Calculated properties

Si(111), with one F on each top Si atom, surface Si atom (bonded to 3 Si, and to Cl of the adsorbate; 1.6 Å below the adsorbate-free surface's top heavy atom) beside reacted HfCl4 (split into Cl3FHf (with F from the slab, on F) and Cl (on Si)), coverage 0.87 per nm² | r²SCAN ΔSCF on r²SCAN+rVV10 geometries (remark: its lab check passed, but had no case like this; an idealized termination; other products may be lower) | Si 2p3/2 XPS binding energy referred to the vacuum level of the surface before adsorption and calibrated to a single measured peak: 106.74 eV | EB(Si 2p3/2) − EB(substrate Si 2p3/2): 0.76 eV | initial-state term of ΔEB(Si 2p3/2) relative to the substrate line: 0.51 eV | final-state term of ΔEB(Si 2p3/2) relative to the substrate peak: 0.25 eV